Calculated properties

Formula	Symmetry	Method	Shear modulus G [GPa]	Young's modulus [GPa]
W16O47(O2)	P1	DFT (r2SCAN)	53	113
Ba5In3HfTa3O18	C2/m	DFT (r2SCAN)	89	225
Ag4ScSn3Te8	R-3m	DFT (r2SCAN)	15	41
RbGaGe	P4/nmm	r2SCAN+rVV10	14	35
AsO	P3m1	r2SCAN+rVV10	3	8
CoGa2	P4/mmm	DFT (r2SCAN)	72	184
Nb3WC4	Pm-3m	r2SCAN+rVV10	216	533
RhB	P63/mmc	r2SCAN+rVV10	118	312